First-principles data

## IrPCl<sub>2</sub> (space group P3m1)
r2SCAN+rVV10 results
incompressibility: 45 GPa

## Pt<sub>6</sub>ZnSn (space group P4/mmm)
r²SCAN results
incompressibility: 228 GPa

## RhIrPt<sub>2</sub> (space group P4mm)
r²SCAN results
incompressibility: 296 GPa

## CsFe(HPO<sub>4</sub>)F<sub>2</sub> (space group C222<sub>1</sub>)
r2SCAN+U results
incompressibility: 50 GPa

## Ca<sub>2</sub>Al<sub>2</sub>Sn<sub>2</sub>O<sub>9</sub> (space group Pbcn)
r²SCAN results
incompressibility: 133 GPa

## ZrTaRu (space group Cmcm)
r²SCAN results
incompressibility: 195 GPa

## Rb2Pb4O7 (space group P-1)
r²SCAN results
incompressibility: 40 GPa

## Mn<sub>3</sub>Pt<sub>4</sub>Al (space group I4/mmm)
r²SCAN results
incompressibility: 185 GPa